Calculated properties

With ωB97M-V//ωB97X-D3(BJ), we obtain for gaseous Ga(OH)(Me-amd)2 (name: bis(N,N'-dimethylacetamidinato)(hydroxo)gallium) a change in the cation's energy on relaxing from the neutral's geometry of -0.44 eV.

With r²SCAN+rVV10, we obtain for the band of the bend of IrH bonded to 9 Ir and Si (the higher in wavenumber of 2 such; one mode per cell) at the reacting site after the step SiH3* → SiH2* + H* (earlier: SiH4 dissociates at its bond to H) on bare Ir(111) surface (1.0 nm² cell) (remark: not checked against measurements; one H had left the Si atom beforehand, which the equation doesn't show; the product may have lower forms) an infrared intensity (per cell, field normal to the surface) of 0.5 km/mol.

Calculations on gaseous InF3(OMe2) (name: (dimethyl ether)trifluoroindium) with binary-encounter-Bethe (BEB) theory on G0W0 levels//ωB97X-D3(BJ) (remark: not checked against measurements) yield an electron energy at the peak of the ionization cross section of 101 eV.

With PBEsol on HSE06 geometries, we obtain for Cu on Si's site in 3C-SiC (space group F-43m) (3C polytype, charge +1, spin 1, about C3v symmetry, nucleus: Si with 4 C at 1.87 to 1.90 Å, 3.13 Å from the atom with the most spin, mean of 3 alike) (remark: the isotropic part lacks core polarization) an isotropic ²⁹Si hyperfine coupling a of -1.47 MHz and an axial ²⁹Si hyperfine coupling b (A∥ = a + 2b) of -0.58 MHz.

Calculations on S-substituted GaP (F-43m, 3.12% S occupancy on the P site, 7.7×10²⁰ cm⁻³) (periodic array of neutral dopants, at the undoped r2SCAN lattice, no spin-orbit coupling) with HSE06 on r²SCAN geometries (remark: not checked against measurements) yield a band velocity relative to the undoped band's (corrected for the array's band folding, at the Fermi surface) of 1.02, a spectral weight kept by the unfolded band (at the Fermi surface) of 76 %, a share of the band on S (at the Fermi surface) of 3.9 % and a share of the band on the replaced atom before doping (at the Fermi surface) of 1.2 %.

With r²SCAN+rVV10 on rev-vdW-DF2 geometries, we obtain for an ordered monolayer of the phosphonic acid C11H26NO3P (R-PO(OH)2 → RPO3H* + ½ H2, R = 11-aminoundecyl) on pristine Rh(111) (remark: this kind of calculation missed its lab check) a packing density with the lowest energy per molecule (out of 3.22, 4.02 and 4.6) of 4.02 molecules/nm².

With PBEsol ΔSCF on r²SCAN+rVV10 geometries, we obtain for a C atom (in CH3In; bonded to 3 H and In) of the adsorbed product of the step O-H* + O-InMe2* → (O)2InMe* + CH4 (earlier: InMe3 binds at O-H and loses Me as CH4) on hydroxyl-covered (0001) face of alpha-Al2O3 bearing 15.3 bridged OH groups per square nanometre (coverage 0.73 per nm²) (remark: its lab check passed, but had no case like this; the product may have lower forms) a core-level C 1s binding energy (from the vacuum level of the adsorbate-free surface, calibrated to one measured line) of 288.64 eV.

With DFT-r2SCAN, we obtain for a Si dangling bond (backed by two Si and one O) near the interface of HfSiO4 on Si(001) (0.6 Å into the Si from interface 2, the lower (001) face of Si against HfSiO4, total charge +1, reaction: Si-H → bare Si + H in a nearby bond) (remark: one path at one site in one model; the products have a lower arrangement; the same calculation in HSE06 missed its lab check) an energy of the final state relative to the neutral passivated site alone and a hole at the valence edge of Si of 1.95 eV.